First-principles data

a mean-field microkinetic model on RPBE//rev-vdW-DF2 (worse than guessing on published processes) gives thermal ALD of Ru on Ru(0001) from Ru(trimethylenemethane)(CO)3, followed by N2H4 (doses: 10 Pa for 2 s then 100 Pa for 10 s, with 5 s purges, tmm: trimethylenemethane) (remark: this model missed its lab check; the model has no sink for the precursor's carbon, so any that stays limits growth; self-limited growth, with solid C favoured) a net number of Ru atoms deposited per unit area per cycle at 300 °C of 0.38 atoms/nm².
DFT-PBEsol predicts that the Σ41 (338)[1-10] symmetric tilt grain boundary in bcc Nb (remark: not checked against measurements; may depend on the cell's size) has an ideal work of separation of 4.35 J m⁻².
scalar-relativistic r²SCAN gives an isolated neutral O–Rh atom pair (lowest-energy electronic state found) a highest occupied orbital eigenvalue ε_H at 0.15 Å of -5.86 eV, a highest occupied orbital eigenvalue ε_H at 0.2 Å of -5.00 eV, a highest occupied orbital eigenvalue ε_H at 0.25 Å of -5.01 eV, a highest occupied orbital eigenvalue ε_H at 0.3 Å of -5.13 eV, a highest occupied orbital eigenvalue ε_H at 0.35 Å of -5.18 eV and a highest occupied orbital eigenvalue ε_H at 0.4 Å of -5.20 eV.
DFT-PBEsol gives layered hexagonal AlN doped with 16.7 cat% Lu, held flat (Al40Lu8N48 SQS supercell, one configuration, coherent with wurtzite (0001) at 0% biaxial strain) (remark: the same calculation in HSE06 missed its lab check) a computed bandgap energy (counting any defect levels) of 2.09 eV.
HSE06 + Boltzmann transport with a constant mean free path predicts that A15 Mo3Al (Pm-3n) (r2SCAN structure) (remark: the same calculation in r2SCAN missed its lab check; the mean Hall coefficient's sign depends on the scattering that is assumed) has an initial slope dρ_H/dB of the ordinary Hall resistivity at 295 K (negative if electron-like) of -2.03 ×10⁻¹⁰ m³/C.
transition-state theory on r²SCAN-D4//PBE0-D3(BJ) predicts that the gas-phase reaction In(OEt)3 + H2O → In(OH)(OEt)2 + EtOH (remark: not checked against measurements; the saddle lies below the separated products; the reactants first form a complex; the barrier from the reactants' complex may be much higher) has a log10 of the effective first-order rate constant in s⁻¹ for 100 Pa of coreactant at 400 °C of 6.7.
LAK ΔSCF on r²SCAN geometries gives an In atom (with a share of the trapped electrons; neighbours O at 2.09, 2.13, 2.18 and 2.42 Å; nearest metal Zn at 2.67 Å; 1.81 Å from the defect) at an O vacancy (charge 0; the missing O was bonded to 2 In, 1 Ga and 1 Zn; nearest metals In at 1.8 Å, Zn at 1.9 Å, Ga at 2.2 Å, In at 2.7 Å and Zn at 3.2 Å) in amorphous-phase InGaZnO4 (remark: not checked against measurements; a learned potential made the glass) an indium 3d core-level binding energy minus its mean value in the film without defects of -0.96 eV.
transition-state theory on r²SCAN+rVV10 predicts that the reaction Si(nBu)(OH)3 → C4H11O3Si* + H* (by O-H scission, opening one of the surface's Si-O bonds; Si(nBu)(OH)3 = butyltrihydroxysilane) on methylated a-SiO2 slab modeling SiOCH, bearing 2.8 Si-CH3 groups and 1.4 OH groups per nm² (supercell area 1.45 nm², p_gas = 10 Pa) (remark: this method missed its lab check on sticking probabilities; one patch of a glass that a learned potential made; the product can fall back, so it assumes a further step that takes 1 s; the slab may have a lower form) has a log10 of the net rate per site in s⁻¹ at 150 °C, ignoring competing reactions of -0.1, a log10 of the net rate per site in s⁻¹ at 250 °C, ignoring competing reactions of -1.8, a log10 of the net rate per site in s⁻¹ at 350 °C, ignoring competing reactions of -4.0 and a log10 of the net rate per site in s⁻¹ at 450 °C, ignoring competing reactions of -5.5.
DD-r²SCAN gives a rhenium-for-silicon substitution in 4H-SiC (P6_3mc, no. 186) (at a hexagonal (h) Si lattice site, total spin moment 1 μB in the 0 charge state and 0 μB in the -1 charge state) (remark: such values missed their lab check) a lattice relaxation energy in charge state 0, starting from the relaxed structure of charge state -1 of 0.24 eV, a S (q = 0, from the q = -1 geometry) of 4.3, an effective phonon energy at charge 0, 0/-1 configuration coordinate of 43 meV, a lattice relaxation energy in charge state -1, starting from the relaxed structure of charge state 0 of 0.23 eV, a S (q = -1, from the q = 0 geometry) of 4.1 and an effective phonon energy at charge -1, 0/-1 configuration coordinate of 42 meV.
DFT-PBEsol predicts that wurtzite AlN alloyed with In at 33.3% of the cation sites ((0001) film, +2% biaxial strain, one Al32In16N48 SQS, single-domain) (remark: the same calculation in r2SCAN+rVV10 missed its lab check) has a d33,f (clamped film, out-of-plane) of 6.15 pm/V.
DFT-r2SCAN gives migration of the hydrogen interstitial in baddeleyite-type HfO2 (path: the lowest for long-range travel within one plane, charge +1) (remark: a rival form or path lies close; not checked against measurements) an activation energy for migration under hydrostatic strain, volume change -1.5% of 0.551 eV, an activation energy for migration under hydrostatic strain, volume change +1.5% of 0.508 eV, an E_m at -2% biaxial (001) in-plane strain of 0.524 eV, an E_m at +2% biaxial (001) in-plane strain of 0.516 eV, a migration energy at -1% strain under uniaxial stress along [100] of 0.524 eV and a migration energy at +1% strain under uniaxial stress along [100] of 0.533 eV.
optB88-vdW//rev-vdW-DF2 gives the CH3C(CH)NC adsorbate on Ni(111) (remark: the same calculation in rev-vdW-DF2 missed its lab check) a formation energy referenced to gas-phase CH4, NH3 and H2 of 4.73 eV.
transition-state theory on optB88-vdW//r²SCAN+rVV10 predicts that the reaction RuCp2 → C10H9Ru* + H* (by C-H scission, with the H going to the surface's N; RuCp2 = bis(cyclopentadienyl)ruthenium) at a full inhibitor layer of butylphosphonic acid (bound by BuPO3H2 → PC4H10O3* + ½ H2; 5.6 per nm²), less one molecule per cell, on clean TiN(100) surface (supercell area 1.78 nm², p_gas = 10 Pa) (remark: not checked against measurements; a structure isn't fully relaxed; from a constrained structure, not a true saddle; the final products' energy is unknown; with estimated vibrations) has a log10 of the net rate per site in s⁻¹ at 150 °C, ignoring competing reactions of -50.7, a log10 of the net rate per site in s⁻¹ at 250 °C, ignoring competing reactions of -41.0 and a log10 of the net rate per site in s⁻¹ at 350 °C, ignoring competing reactions of -34.3.
PBE0-D3(BJ) predicts that the gas-phase reaction Rh(acnac)3 + NH3 → Rh(NH2)(acnac)2 + Hacnac (acnac: 4-methylamino-3-penten-2-onato) (remark: not checked against measurements; the saddle lies below the separated products; the barrier from the reactants' complex may be much higher) has an enthalpy of activation at 298 K (one step, relative to separated reactants) of 46.4 kJ/mol and a ΔS^‡ of the elementary step at 298 K and 1 bar, vs. separated reactants of -146 J/(mol K).
r²SCAN + transition-state theory with r²SCAN vibrations gives orthorhombic NiAl3 (Pnma, no. 62) (0.2 at.% Al-rich) (remark: this method missed its lab check on diffusion in compounds; leaves out a mechanism that could be faster; a lower path may exist) an Arrhenius activation energy of the c-axis mass-transport diffusion coefficient of Ni (not the tracer coefficient) at 300 °C of 2.70 eV, a base-10 logarithm of the net-transport diffusion coefficient of nickel along [001], as distinct from its tracer value, in cm²/s at 100 °C of -38.7, a base-10 logarithm of the net-transport diffusion coefficient of nickel along [001], as distinct from its tracer value, in cm²/s at 300 °C of -26.0, a base-10 logarithm of the net-transport diffusion coefficient of nickel along [001], as distinct from its tracer value, in cm²/s at 400 °C of -22.5, a D_0 of Ni for net transport (not tracer), ∥ c of 0.005 cm²/s and an activation volume ΔV* of the net-transport diffusion coefficient of Ni along c (not the tracer coefficient) of 0.51 atomic volumes.
r²SCAN with half a core hole gives an O atom (neighbours Ga at 1.86 Å (which has 4 O), Ga at 1.88 Å (4 O), Zn at 1.95 Å (4 O); 2.39 Å from the defect) at an O vacancy (charge 0; the missing O was bonded to 2 In, 1 Ga and 1 Zn; nearest metals In at 1.8 Å, In at 1.9 Å, Ga at 2.2 Å, Zn at 2.5 Å and Ga at 3.6 Å) in a-In–Ga–Zn–O with cation ratio In:Ga:Zn = 1:3:2 (convolved with a 1 eV broadening function, energies calibrated on the observed peak of ZnO) (remark: such values missed their lab check; a learned potential made the glass) an O K-edge absorption onset at a cross section of 0.25 Mb of 532.70 eV, a spectral centroid E_c of the oxygen K-edge absorption in the range 528 to 548 eV of 539.28 eV, an O K-edge NEXAFS peak position (1st of 3) of 536.1 eV, an energy of the 2nd of 3 maxima in the oxygen K-edge X-ray absorption spectrum of 539.8 eV and a position of the 3rd of 3 oxygen K-edge X-ray absorption peaks of 542.5 eV.
DFT-PBEsol gives one Ru adatom at the A step of Ag(111), the step with a square microfacet (remark: the same calculation in r2SCAN+rVV10 missed its lab check on barriers; the adatom is metastable, as it's lower once it enters or rearranges the surface) an energy barrier for adatom hops across the upper terrace of 0.065 eV, a hopping activation energy along the base of the step of 0.536 eV, an E_hop for descent over the step (from the upper edge) of 0.795 eV, a ΔE_ES for the hopping mechanism, E_TS(descent) − E_TS(terrace) of 0.765 eV, an E_a for step descent by exchange (initial state at the upper step edge) of 0.036 eV and a step-edge (Ehrlich–Schwoebel) barrier for interlayer exchange, descent saddle minus terrace saddle of 0.006 eV.
r²SCAN+rVV10//PBE0-D3(BJ) gives the gas-phase reaction CH3C(CH2)OH → CH3CCH + H2O (remark: not checked against measurements) a heat of reaction, ΔH, at 298 K of 140.2 kJ/mol.
r²SCAN-D4/SMD//B3LYP-D4 predicts that the aqueous oxidation of the Si-H bond of Si(OSiH3)3-H (a cluster model of silicon's native oxide) by H2O2 with NH3 (microsolvated by 3 additional waters, 1 M etchant with its components preassociated, oxidation via a stepwise route) (remark: this method missed its lab check) has a Gibbs free energy barrier at 25 °C (largest rise from the reactants or any preceding minimum) of 59.7 kJ/mol and a log₁₀(k_TST/s⁻¹) per bond (25 °C, [preassociated etchant] = 1 M) of 2.3.
scalar-relativistic PBE0 predicts that an isolated pair of neutral O and V atoms (lowest electronic state found, relative to the separate atoms) (remark: not checked against measurements) has a two-body interaction energy at 0.9 Å separation of 33.43 eV, a two-body interaction energy at 1 Å separation of 16.80 eV, a two-body interaction energy at 1.1 Å separation of 6.701 eV, a two-body interaction energy at 1.2 Å separation of 0.426 eV, a two-body interaction energy at 1.3 Å separation of -3.310 eV and a two-body interaction energy at 1.4 Å separation of -5.305 eV.
r²SCAN molecular dynamics predicts that the recoil ejection of SiCl from the surface of bare p(2×2) buckled-dimer (100) surface of silicon modified by adding 5.1 chlorine atoms per square nanometer (9.406 eV center-of-mass recoil of SiCl along the outward normal, with its Si atom 1.94 Å below the highest atom and 3 Si-Si bonds to the substrate, cell area 1.18 nm², T = 0 K, one trajectory) has a vertical displacement of SiCl at 117.52 fs of 3.51 Å and a vertical displacement of SiCl at 151.04 fs of 4.02 Å.
DFT-r2SCAN gives polar Pca2₁ ZrO2 with cation-site fractions of 3.12% Y and 3.12% V (fully relaxed, single Zr30YVO64 SQS) (remark: not checked against measurements) a Hill average of the bulk modulus, K_H of 186 GPa and a G_H of 95 GPa.
PBEsol (partly with r²SCAN force constants) + T-matrix and Boltzmann transport predicts that substitutional tungsten in diamond (C) (charge state 0, 2 unpaired spins, defect concentration 1e20 cm⁻³) (remark: the same calculation in r2SCAN missed its lab check; leaves out scattering by the defect's spin or reorientation; from a small supercell, whose images affect the defect strongly) has a lattice thermal conductivity κ_L at 200 K of 442 W/m·K, a lattice thermal conductivity κ_L at 400 K of 400 W/m·K and a lattice thermal conductivity κ_L at 600 K of 371 W/m·K.
scalar-relativistic MP2 predicts that an isolated neutral Sc–Tl atom pair (lowest electronic state found, classical scattering, repulsive part of the potential, vs. center-of-mass energy) (remark: not checked against measurements; less sure, as one determinant describes the pair poorly) has a transport cross section at 100 eV of 4.87 Å².